Calculated properties

r²SCAN+rVV10 gives In7NiSe8 in Cm (middle pair) a minimum Ni–Ni separation of 4.012 Å.